Simulation summary

Task: estimate the DFT-r2SCAN result for hexagonal CaCdPb (101̄0) [P6̄2m, no. 189] (d_slab = 20.0 Å).
Answer: surface energy σ 0.79 J m-2

Q: What does DFT-r2SCAN give for As replacing Te (site 2 of 2) in orthorhombic CaAl₂Te₄ [Cccm, no. 66] (on 1 of 16 sublattice sites)?
A: The substitution energy E_sub is 1.67 eV.